| formula | space group | case | method | remark | result |
|---|---|---|---|---|---|
| C-type Y2O3 | - | substitutional Al impurity at the Y site, charge -1, spin 1/2, on the Y site with 6 O at a mean 2.28 Å, about C1 symmetry, nucleus: O with 4 Y at 2.22 to 2.31 Å, 4.2 Å from the atom with the most spin | DD-PBE0 on HSE06 geometries | - | isotropic ¹⁷O hyperfine constant A_iso -18.3 MHz; anisotropic ¹⁷O hyperfine coupling constant b (A∥ = a + 2b) -3.64 MHz; ¹⁷O quadrupole coupling constant -0.97 MHz; net spin within the atom's Voronoi cell 0.069 electrons |
| rutile TiO2 | P4_2/mnm | substitutional Mg impurity at the Ti site adjacent to H at an interstitial site, charge 0, spin 1/2, about C1 symmetry, nucleus: O with 3 Ti at 1.93 to 1.98 Å, 2.69 Å from the atom with the most spin | HSE06 | this charge is never the stable one | isotropic ¹⁷O hyperfine constant A_iso -3.95 MHz; anisotropic ¹⁷O hyperfine coupling constant b (A∥ = a + 2b) -3.87 MHz; ¹⁷O quadrupole coupling constant 1.72 MHz; EFG asymmetry parameter η 0.62; net spin within the atom's Voronoi cell 0.020 electrons; s contribution to the site's PAW-sphere spin magnetisation 0.001 electrons |